First-principles data

Ga1 In1 N2 [P3m1], shear strain of +3.6% between the [0001] and [1-100] directions / GFN1-xTB (tight binding) / lowest zone-centre optic mode frequency (negative when imaginary) 78.44 1/cm
Ni3 Pd1 [Cmmm] / EAM (force field) / lowest zone-centre optic mode frequency (negative when imaginary) -69.03 1/cm